Relaxed structures from a DFT study of Mn on Ga's site at the threading edge (a-type) dislocation in GaN (P63mc)

They can include metastable forms and reference structures, such as a clean host or a free molecule. Learned potentials proposed many of the starting structures, and made any amorphous part.

The defect in the dipole's cell (Ga339MnN340, charge -1, net moment 5 μB), relaxed in r2SCAN:
680
Lattice="27.1075 0 -0.0001 1.6682 27.6389 -0.0003 0 0 10.3674" pbc="T T T"
Ga 13.779 17.251 -0.001
Ga 10.721 17.385 0
Ga 23.885 19.645 0.001
Ga 15.463 19.978 0.002
Ga 12.353 20.11 0
Ga 21 22.378 0.032
Ga 24.669 22.481 0.021
Ga 22.823 25.095 -0.001
Ga 19.403 25.161 0.002
Ga 15.988 25.364 -0.001
Mn 21.255 19.609 0.061
N 18.029 8.438 1.947
N 21.16 8.38 1.946
N 24.3 8.419 1.946
N 14.937 8.584 1.947
N 27.409 8.554 1.944
N 3.328 8.778 1.937
N 11.923 8.797 1.938
N 6.146 9.182 1.89
N 9.108 9.19 1.889
N 19.635 11.183 1.938
N 22.702 11.164 1.937
N 16.603 11.335 1.941
N 25.752 11.281 1.937
N 1.64 11.513 1.937
N 13.612 11.55 1.939
N 4.574 11.816 1.923
N 10.68 11.832 1.924
N 7.627 11.942 1.919
N 21.172 13.919 1.924
N 24.197 13.992 1.926
N 18.175 14.078 1.933
N 15.196 14.311 1.938
N 27.17 14.252 1.934
N 3.037 14.509 1.933
N 12.218 14.537 1.936
N 6.084 14.655 1.932
N 9.171 14.663 1.933
N 22.67 16.655 1.895
N 19.736 16.803 1.918
N 25.599 16.979 1.927
N 16.782 17.068 1.934
N 1.475 17.226 1.935
N 13.782 17.269 1.941
N 4.528 17.377 1.938
N 7.626 17.433 1.94
N 10.725 17.396 1.941
N 23.959 19.685 1.918
N 18.47 19.807 1.929
N 26.918 19.931 1.93
N 15.448 19.989 1.943
N 2.895 20.077 1.939
N 12.347 20.114 1.946
N 6.039 20.162 1.944
N 9.201 20.175 1.946
N 28.101 22.677 1.95
N 19.465 0.176 1.965
N 22.818 0.196 1.962
N 16.1 0.28 1.965
N 26.213 0.328 1.961
N 2.518 0.505 1.962
N 12.701 0.469 1.966
N 5.925 0.665 1.969
N 9.298 0.654 1.97
N 17.828 2.927 1.961
N 21.143 2.889 1.959
N 24.47 2.938 1.959
N 0.734 3.069 1.961
N 14.482 3.052 1.963
N 4.152 3.259 1.967
N 11.08 3.251 1.968
N 7.619 3.447 1.981
N 19.522 5.63 1.956
N 22.781 5.627 1.955
N 16.258 5.71 1.958
N 26.06 5.703 1.957
N 2.278 5.86 1.961
N 12.954 5.868 1.963
N 5.693 6.133 1.973
N 9.549 6.14 1.974
N 20.992 22.374 1.982
N 24.695 22.456 1.957
N 17.521 22.571 1.963
N 4.319 22.823 1.952
N 14.17 22.761 1.957
N 7.606 22.89 1.954
N 10.88 22.87 1.956
N 19.4 25.144 1.971
N 22.812 25.077 1.968
N 26.248 25.227 1.96
N 15.985 25.339 1.964
N 2.553 25.409 1.957
N 12.606 25.521 1.963
N 5.928 25.555 1.959
N 9.267 25.599 1.962
N 21.324 19.662 2.076
Ga 22.656 18.433 2.547
Ga 19.479 2.023 2.59
Ga 22.813 2.04 2.589
Ga 16.132 2.124 2.591
Ga 26.18 2.163 2.59
Ga 2.477 2.342 2.593
Ga 12.745 2.313 2.594
Ga 5.911 2.524 2.597
Ga 9.32 2.514 2.597
Ga 21.15 4.73 2.59
Ga 17.872 4.769 2.59
Ga 24.436 4.777 2.589
Ga 0.65 4.903 2.59
Ga 14.57 4.892 2.59
Ga 4.042 5.096 2.596
Ga 11.192 5.092 2.595
Ga 7.618 5.313 2.634
Ga 19.577 7.47 2.592
Ga 22.742 7.466 2.591
Ga 25.899 7.54 2.591
Ga 16.434 7.55 2.592
Ga 1.905 7.683 2.593
Ga 13.339 7.695 2.593
Ga 4.923 7.897 2.593
Ga 10.331 7.904 2.593
Ga 21.164 10.215 2.59
Ga 18.077 10.276 2.592
Ga 24.26 10.255 2.59
Ga 15.039 10.429 2.591
Ga 27.32 10.394 2.59
Ga 3.21 10.621 2.587
Ga 12.047 10.641 2.588
Ga 6.128 10.975 2.587
Ga 9.13 10.982 2.587
Ga 19.635 13.01 2.587
Ga 22.703 12.99 2.585
Ga 25.751 13.114 2.586
Ga 16.621 13.178 2.587
Ga 1.625 13.359 2.585
Ga 13.639 13.398 2.587
Ga 4.595 13.63 2.589
Ga 10.664 13.646 2.59
Ga 7.629 13.743 2.589
Ga 21.168 15.728 2.574
Ga 24.215 15.809 2.574
Ga 18.186 15.916 2.575
Ga 27.16 16.097 2.582
Ga 15.223 16.159 2.586
Ga 3.038 16.339 2.587
Ga 12.222 16.367 2.59
Ga 6.088 16.476 2.589
Ga 9.167 16.484 2.59
Ga 19.837 18.632 2.57
Ga 25.502 18.824 2.58
Ga 16.905 18.912 2.583
Ga 1.387 19.065 2.583
Ga 13.865 19.106 2.589
Ga 4.484 19.208 2.586
Ga 10.76 19.227 2.589
Ga 7.622 19.262 2.588
Ga 22.734 21.204 2.567
Ga 19.171 21.548 2.576
Ga 26.442 21.725 2.558
Ga 15.787 21.8 2.581
Ga 2.69 21.899 2.577
Ga 12.495 21.942 2.585
Ga 5.976 21.992 2.584
Ga 9.236 22.007 2.586
Ga 21.097 24.208 2.591
Ga 24.561 24.264 2.572
Ga 17.647 24.399 2.585
Ga 27.992 24.499 2.578
Ga 14.256 24.594 2.587
Ga 4.268 24.654 2.584
Ga 7.603 24.726 2.587
Ga 10.919 24.706 2.588
Ga 22.813 26.933 2.586
Ga 19.433 26.993 2.59
Ga 26.207 27.058 2.586
Ga 2.512 27.241 2.588
Ga 16.032 27.179 2.59
Ga 5.915 27.397 2.589
Ga 9.276 27.446 2.591
Ga 12.635 27.366 2.591
Ga 7.629 8.459 2.718
N 21.151 4.745 4.548
N 17.874 4.783 4.549
N 24.435 4.796 4.547
N 0.646 4.926 4.549
N 16.441 7.543 4.538
N 19.579 7.468 4.539
N 22.74 7.467 4.538
N 25.893 7.538 4.536
N 1.888 7.673 4.532
N 13.358 7.679 4.533
N 4.889 7.871 4.523
N 10.367 7.876 4.523
N 7.631 8.162 4.511
N 21.164 10.203 4.532
N 24.266 10.241 4.531
N 18.07 10.258 4.533
N 15.028 10.403 4.533
N 27.33 10.374 4.531
N 3.221 10.6 4.528
N 12.037 10.618 4.529
N 6.144 10.93 4.506
N 9.115 10.938 4.506
N 19.623 12.985 4.524
N 22.711 12.967 4.522
N 16.594 13.14 4.527
N 25.771 13.088 4.524
N 1.643 13.335 4.528
N 13.618 13.371 4.531
N 4.612 13.605 4.522
N 10.648 13.62 4.523
N 7.629 13.721 4.519
N 21.166 15.69 4.503
N 24.237 15.774 4.505
N 18.137 15.852 4.509
N 15.202 16.131 4.531
N 27.171 16.075 4.525
N 3.051 16.319 4.528
N 12.207 16.346 4.532
N 6.093 16.461 4.529
N 9.162 16.469 4.53
N 22.682 18.384 4.475
N 19.716 18.498 4.489
N 25.485 18.805 4.519
N 16.885 18.885 4.527
N 1.384 19.048 4.53
N 13.857 19.091 4.537
N 4.484 19.2 4.535
N 10.756 19.219 4.538
N 7.621 19.258 4.537
N 26.459 21.737 4.54
N 2.691 21.911 4.543
N 5.977 22.003 4.544
N 9.237 22.016 4.546
N 12.497 21.951 4.548
N 24.566 24.338 4.547
N 27.998 24.537 4.545
N 4.272 24.682 4.548
N 19.477 2.047 4.554
N 16.131 2.148 4.555
N 22.815 2.067 4.552
N 26.183 2.197 4.552
N 12.742 2.343 4.559
N 2.48 2.377 4.556
N 5.914 2.549 4.567
N 9.318 2.538 4.568
N 14.575 4.908 4.551
N 4.039 5.122 4.559
N 11.197 5.115 4.56
N 7.62 5.325 4.593
N 22.978 21.43 4.552
N 19.175 21.556 4.563
N 15.791 21.809 4.552
N 21.105 24.203 4.572
N 17.648 24.429 4.556
N 14.254 24.62 4.554
N 7.606 24.748 4.55
N 10.918 24.727 4.552
N 19.434 27.012 4.56
N 22.811 26.964 4.557
N 26.212 27.099 4.552
N 16.028 27.21 4.557
N 2.518 27.279 4.552
N 5.92 27.428 4.556
N 12.631 27.394 4.558
N 9.277 27.471 4.558
Ga 24.656 22.484 5.15
Ga 19.467 0.195 5.181
Ga 22.82 0.218 5.18
Ga 16.102 0.299 5.182
Ga 26.212 0.357 5.18
Ga 2.518 0.536 5.181
Ga 12.7 0.496 5.183
Ga 5.925 0.687 5.182
Ga 9.299 0.674 5.183
Ga 17.829 2.945 5.181
Ga 21.144 2.907 5.18
Ga 24.471 2.96 5.179
Ga 0.733 3.097 5.18
Ga 14.484 3.073 5.18
Ga 4.152 3.292 5.18
Ga 11.08 3.28 5.18
Ga 7.618 3.457 5.182
Ga 19.525 5.638 5.179
Ga 22.78 5.637 5.179
Ga 16.264 5.717 5.178
Ga 26.056 5.715 5.177
Ga 2.27 5.872 5.173
Ga 12.962 5.875 5.173
Ga 5.693 6.159 5.17
Ga 9.547 6.165 5.17
Ga 18.03 8.43 5.182
Ga 21.161 8.378 5.181
Ga 24.299 8.415 5.181
Ga 27.405 8.543 5.181
Ga 14.942 8.567 5.182
Ga 3.319 8.759 5.18
Ga 11.933 8.773 5.181
Ga 6.178 9.126 5.16
Ga 9.078 9.133 5.16
Ga 19.631 11.17 5.182
Ga 22.706 11.154 5.181
Ga 16.592 11.312 5.181
Ga 25.762 11.268 5.181
Ga 1.649 11.496 5.178
Ga 13.603 11.527 5.179
Ga 4.593 11.789 5.175
Ga 10.662 11.804 5.176
Ga 7.627 11.919 5.174
Ga 21.171 13.899 5.179
Ga 18.152 14.04 5.179
Ga 24.21 13.975 5.179
Ga 27.181 14.238 5.176
Ga 15.182 14.287 5.179
Ga 3.051 14.49 5.178
Ga 12.203 14.515 5.181
Ga 6.09 14.642 5.179
Ga 9.164 14.649 5.18
Ga 22.685 16.621 5.179
Ga 19.693 16.704 5.177
Ga 16.774 17.042 5.178
Ga 25.593 16.971 5.172
Ga 1.475 17.212 5.178
Ga 13.775 17.25 5.183
Ga 4.528 17.368 5.181
Ga 7.624 17.426 5.182
Ga 10.72 17.385 5.183
Ga 23.883 19.68 5.176
Ga 18.487 19.771 5.186
Ga 26.878 19.922 5.175
Ga 15.461 19.975 5.183
Ga 2.876 20.076 5.178
Ga 12.353 20.11 5.183
Ga 6.032 20.164 5.181
Ga 9.201 20.176 5.182
Ga 21.082 22.322 5.226
Ga 17.546 22.583 5.183
Ga 28.08 22.698 5.17
Ga 4.31 22.841 5.177
Ga 14.182 22.775 5.181
Ga 7.604 22.905 5.18
Ga 10.884 22.883 5.181
Ga 19.413 25.146 5.185
Ga 22.821 25.096 5.181
Ga 26.241 25.249 5.176
Ga 2.548 25.437 5.178
Ga 15.991 25.361 5.183
Ga 12.608 25.542 5.182
Ga 5.926 25.578 5.18
Ga 9.267 25.618 5.181
Ga 21.23 19.193 5.292
N 19.465 0.175 7.148
N 22.818 0.195 7.146
N 16.102 0.275 7.149
N 26.213 0.327 7.144
N 2.518 0.504 7.146
N 12.702 0.468 7.15
N 17.828 2.926 7.145
N 21.143 2.888 7.143
N 24.47 2.938 7.143
N 14.483 3.05 7.147
N 0.734 3.069 7.145
N 19.522 5.629 7.139
N 22.781 5.626 7.139
N 16.258 5.709 7.142
N 26.061 5.703 7.14
N 2.278 5.86 7.145
N 12.954 5.866 7.146
N 18.028 8.436 7.131
N 21.16 8.38 7.13
N 24.3 8.419 7.129
N 14.936 8.582 7.13
N 27.409 8.554 7.128
N 3.327 8.779 7.121
N 11.922 8.796 7.122
N 6.146 9.182 7.073
N 9.107 9.19 7.073
N 19.635 11.181 7.121
N 22.702 11.164 7.12
N 16.6 11.329 7.124
N 25.752 11.283 7.121
N 1.639 11.515 7.121
N 13.611 11.549 7.123
N 4.573 11.816 7.107
N 10.68 11.831 7.107
N 7.626 11.943 7.103
N 21.172 13.916 7.107
N 24.195 13.997 7.11
N 18.166 14.062 7.115
N 15.194 14.308 7.122
N 27.167 14.256 7.118
N 3.035 14.509 7.117
N 12.217 14.536 7.119
N 6.083 14.655 7.116
N 9.17 14.663 7.117
N 19.709 16.749 7.093
N 22.667 16.667 7.087
N 25.589 16.987 7.11
N 16.778 17.063 7.121
N 1.471 17.227 7.119
N 13.779 17.269 7.124
N 4.526 17.377 7.122
N 7.625 17.433 7.124
N 10.723 17.396 7.125
N 21.23 19.504 7.087
N 23.932 19.72 7.097
N 18.45 19.804 7.112
N 26.905 19.93 7.112
N 15.44 19.988 7.124
N 2.889 20.077 7.122
N 12.344 20.114 7.129
N 6.037 20.162 7.128
N 9.199 20.175 7.13
N 24.685 22.472 7.124
N 17.532 22.567 7.145
N 28.098 22.679 7.13
N 4.317 22.823 7.135
N 14.173 22.761 7.141
N 7.605 22.89 7.138
N 10.881 22.87 7.139
N 26.248 25.224 7.142
N 15.988 25.336 7.148
N 2.552 25.409 7.14
N 12.607 25.52 7.146
N 5.927 25.555 7.143
N 9.267 25.598 7.146
N 5.925 0.665 7.152
N 9.299 0.654 7.154
N 11.08 3.25 7.152
N 4.152 3.259 7.15
N 7.619 3.447 7.165
N 5.693 6.133 7.157
N 9.549 6.139 7.157
N 21.072 22.33 7.181
N 19.409 25.131 7.154
N 22.817 25.079 7.152
Ga 19.189 21.532 7.747
Ga 19.478 2.023 7.774
Ga 22.813 2.04 7.773
Ga 16.133 2.122 7.774
Ga 26.18 2.163 7.774
Ga 2.477 2.342 7.777
Ga 12.745 2.312 7.777
Ga 5.911 2.524 7.78
Ga 9.321 2.514 7.78
Ga 21.15 4.729 7.773
Ga 17.872 4.768 7.774
Ga 24.436 4.777 7.773
Ga 0.65 4.903 7.774
Ga 14.57 4.89 7.774
Ga 4.042 5.096 7.779
Ga 11.192 5.091 7.779
Ga 7.618 5.313 7.818
Ga 16.433 7.549 7.776
Ga 19.577 7.469 7.775
Ga 22.742 7.466 7.775
Ga 25.899 7.54 7.775
Ga 1.905 7.684 7.776
Ga 13.339 7.693 7.777
Ga 4.922 7.897 7.777
Ga 10.331 7.904 7.777
Ga 21.165 10.215 7.774
Ga 18.077 10.274 7.776
Ga 24.26 10.255 7.774
Ga 15.036 10.426 7.776
Ga 27.319 10.395 7.774
Ga 3.209 10.622 7.771
Ga 12.046 10.641 7.772
Ga 6.127 10.975 7.771
Ga 9.129 10.982 7.771
Ga 19.635 13.008 7.772
Ga 22.703 12.989 7.77
Ga 25.748 13.117 7.771
Ga 16.615 13.169 7.774
Ga 1.623 13.361 7.769
Ga 13.636 13.397 7.771
Ga 4.594 13.63 7.772
Ga 10.663 13.645 7.774
Ga 7.628 13.743 7.773
Ga 21.168 15.726 7.767
Ga 24.207 15.816 7.771
Ga 18.168 15.891 7.777
Ga 27.153 16.102 7.766
Ga 15.218 16.157 7.771
Ga 3.035 16.34 7.771
Ga 12.219 16.366 7.774
Ga 6.086 16.476 7.773
Ga 9.166 16.484 7.774
Ga 22.636 18.468 7.766
Ga 19.767 18.567 7.774
Ga 25.482 18.829 7.764
Ga 16.89 18.911 7.776
Ga 1.38 19.064 7.768
Ga 13.859 19.106 7.774
Ga 4.48 19.208 7.77
Ga 10.757 19.227 7.773
Ga 7.62 19.262 7.772
Ga 23.033 21.393 7.755
Ga 26.463 21.724 7.751
Ga 15.791 21.797 7.762
Ga 2.691 21.899 7.762
Ga 12.496 21.942 7.768
Ga 5.975 21.992 7.768
Ga 9.236 22.007 7.77
Ga 21.106 24.189 7.763
Ga 24.569 24.293 7.764
Ga 17.651 24.394 7.77
Ga 27.995 24.501 7.765
Ga 14.257 24.593 7.771
Ga 4.268 24.654 7.768
Ga 7.603 24.726 7.771
Ga 10.919 24.706 7.772
Ga 22.812 26.935 7.771
Ga 19.436 26.986 7.771
Ga 26.209 27.06 7.77
Ga 2.513 27.241 7.772
Ga 16.033 27.176 7.774
Ga 5.915 27.397 7.773
Ga 9.276 27.446 7.774
Ga 12.635 27.365 7.774
Ga 7.629 8.459 7.902
N 22.655 18.406 9.65
N 19.477 2.048 9.738
N 22.815 2.067 9.736
N 16.131 2.15 9.738
N 26.183 2.197 9.735
N 12.742 2.344 9.742
N 2.48 2.377 9.74
N 21.151 4.745 9.731
N 17.874 4.784 9.732
N 24.435 4.796 9.731
N 0.646 4.926 9.733
N 14.575 4.909 9.735
N 4.039 5.123 9.743
N 11.196 5.115 9.744
N 16.441 7.544 9.721
N 19.579 7.468 9.723
N 22.74 7.467 9.722
N 25.893 7.538 9.72
N 1.888 7.673 9.716
N 13.359 7.68 9.717
N 4.889 7.871 9.707
N 10.367 7.876 9.707
N 7.631 8.162 9.694
N 21.164 10.203 9.716
N 24.265 10.241 9.715
N 18.071 10.259 9.717
N 15.03 10.405 9.717
N 27.329 10.375 9.714
N 3.221 10.6 9.711
N 12.038 10.618 9.713
N 6.144 10.93 9.69
N 9.115 10.938 9.69
N 19.626 12.986 9.708
N 22.709 12.968 9.706
N 16.6 13.145 9.713
N 25.768 13.09 9.708
N 1.643 13.335 9.711
N 13.62 13.372 9.715
N 4.612 13.605 9.705
N 10.649 13.621 9.707
N 7.63 13.721 9.703
N 21.164 15.692 9.69
N 24.227 15.778 9.697
N 18.158 15.863 9.709
N 15.207 16.132 9.715
N 27.171 16.073 9.708
N 3.051 16.319 9.712
N 12.209 16.347 9.716
N 6.094 16.461 9.712
N 9.163 16.469 9.714
N 19.753 18.521 9.663
N 25.498 18.799 9.697
N 16.886 18.891 9.717
N 1.388 19.047 9.713
N 13.858 19.092 9.722
N 4.486 19.2 9.718
N 10.756 19.219 9.722
N 7.622 19.258 9.721
N 23.038 21.434 9.736
N 19.159 21.574 9.73
N 26.471 21.738 9.721
N 15.785 21.811 9.733
N 2.694 21.912 9.726
N 5.978 22.003 9.728
N 9.237 22.016 9.73
N 12.496 21.951 9.732
N 21.096 24.225 9.744
N 24.57 24.335 9.733
N 17.643 24.433 9.74
N 27.999 24.538 9.73
N 14.252 24.621 9.737
N 4.273 24.683 9.732
N 7.606 24.748 9.734
N 10.918 24.727 9.736
N 19.431 27.019 9.741
N 22.811 26.964 9.742
N 26.213 27.099 9.736
N 16.027 27.212 9.74
N 2.518 27.279 9.736
N 5.92 27.428 9.739
N 12.63 27.395 9.742
N 9.276 27.471 9.741
N 5.914 2.549 9.751
N 9.318 2.538 9.751
N 7.62 5.325 9.777
Ga 6.178 9.126 10.344
Ga 9.078 9.133 10.343
Ga 22.665 16.673 10.34
Ga 19.467 0.197 10.365
Ga 22.821 0.218 10.363
Ga 16.1 0.303 10.366
Ga 26.212 0.357 10.364
Ga 2.518 0.537 10.365
Ga 12.7 0.498 10.366
Ga 5.925 0.687 10.366
Ga 9.298 0.675 10.366
Ga 17.829 2.946 10.364
Ga 21.144 2.907 10.364
Ga 24.471 2.961 10.363
Ga 0.733 3.098 10.364
Ga 14.484 3.075 10.364
Ga 4.152 3.292 10.364
Ga 11.08 3.281 10.364
Ga 7.618 3.457 10.366
Ga 19.525 5.638 10.363
Ga 22.78 5.637 10.362
Ga 16.264 5.718 10.361
Ga 26.056 5.715 10.361
Ga 2.27 5.872 10.357
Ga 12.962 5.876 10.357
Ga 5.693 6.159 10.354
Ga 9.547 6.166 10.354
Ga 18.03 8.431 10.365
Ga 21.161 8.378 10.365
Ga 24.298 8.416 10.364
Ga 27.404 8.543 10.365
Ga 14.943 8.568 10.366
Ga 3.319 8.759 10.364
Ga 11.933 8.774 10.364
Ga 19.631 11.173 10.365
Ga 22.705 11.156 10.364
Ga 16.594 11.315 10.365
Ga 25.76 11.27 10.364
Ga 1.649 11.496 10.361
Ga 13.604 11.528 10.363
Ga 4.593 11.789 10.359
Ga 10.662 11.804 10.36
Ga 7.627 11.919 10.358
Ga 21.171 13.908 10.361
Ga 24.205 13.982 10.361
Ga 18.162 14.052 10.363
Ga 27.18 14.237 10.359
Ga 15.186 14.289 10.362
Ga 3.05 14.49 10.362
Ga 12.205 14.516 10.365
Ga 6.09 14.641 10.363
Ga 9.164 14.649 10.364
Ga 19.726 16.769 10.353
Ga 16.785 17.045 10.359
Ga 25.589 16.968 10.354
Ga 1.474 17.211 10.362
Ga 4.528 17.368 10.364
Ga 7.625 17.426 10.366
Ga 18.516 19.753 10.363
Ga 26.881 19.922 10.361
Ga 2.878 20.076 10.362
Ga 6.033 20.164 10.364
Ga 9.201 20.176 10.366
Ga 17.532 22.585 10.365
Ga 28.084 22.698 10.359
Ga 4.311 22.841 10.361
Ga 14.179 22.776 10.364
Ga 7.604 22.905 10.364
Ga 10.884 22.883 10.364
Ga 26.242 25.249 10.365
Ga 2.548 25.438 10.363
Ga 12.607 25.542 10.365
Ga 5.927 25.579 10.364
Ga 9.267 25.618 10.365
